Calculated properties

initially clean anatase TiO₂(101) after adsorption of 7.8 HCl/nm², A = 1.16 nm² per surface cell; r2SCAN+rVV10 (remark: a rebuilt layer, which a real surface needn't reach); broken back-bond count per simulation cell 2
rearranged bare-surface C54-TiSi₂(001) with 7.7 Br atoms per nm² adsorbed, A = 1.57 nm² per surface cell; r2SCAN+rVV10 (remark: a rebuilt layer, which a real surface needn't reach); broken back-bond count per simulation cell 17
initially bare Cu2O(111), after replacing 2.4 O per nm² by 2 Cl each, 1.24 nm² cell; r2SCAN+rVV10 (remark: a rebuilt layer, which a real surface needn't reach); broken back-bond count per simulation cell 11
initially bare Si0.5Ge0.5(100), with buckled dimers (p(2×2)), after adsorbing 13.1 F per nm², 1.23 nm² cell; r2SCAN+rVV10 (remark: a rebuilt layer, which a real surface needn't reach; one random arrangement of the alloy); broken back-bond count per simulation cell 13
hydroxylated α-Al2O3(1-102), with 4.1 terminal OH and 4.1 bridging OH per nm², after adsorbing 4.9 HF per nm², 1.22 nm² cell; r2SCAN+rVV10 (remark: the starting surface has a lower form); broken back-bond count per simulation cell 0
AlN(0001), with three F for every four top Al atoms, after replacing 6.0 N per nm² by 3 F each, 1.00 nm² cell; r2SCAN+rVV10 (remark: a rebuilt layer, which a real surface needn't reach; the polar slab has an unscreened field); broken back-bond count per simulation cell 3
a rearranged form of α-cristobalite SiO2(101) with NH2, after adsorbing 3.7 HF per nm², 1.63 nm² cell; r2SCAN+rVV10 (remark: the surface is metastable, as it has a lower form); broken back-bond count per simulation cell 0
hydroxylated MgO(111) with 13.1 of its 13.1 bridging OH groups per nm² replaced by F, A = 0.92 nm² per surface cell; r2SCAN+rVV10; broken back-bond count per simulation cell 0
N/W(110) with 10.6 N atoms nm⁻² adsorbed on the originally clean surface, A = 0.85 nm² per surface cell; r2SCAN+rVV10 (remark: a rebuilt layer, which a real surface needn't reach); broken back-bond count per simulation cell 7
TiN(100) surface carrying 5.6 adsorbed sulfur atoms per nm², with no adsorbates beforehand, A = 0.71 nm² per surface cell; r2SCAN+rVV10 (remark: a rebuilt layer, which a real surface needn't reach); broken back-bond count per simulation cell 1
originally adsorbate-free Ge(100) with buckled dimer rows in p(2×2) order, with 3.1 I nm⁻² added by adsorption, A = 1.28 nm² per surface cell; r2SCAN+rVV10; broken back-bond count per simulation cell 0
initially bare (001)-oriented monoclinic WO₃ with 0.9 × 10¹⁴ S atoms/cm² incorporated in place of O, A = 1.08 nm² per surface cell; r2SCAN+rVV10; broken back-bond count per simulation cell 0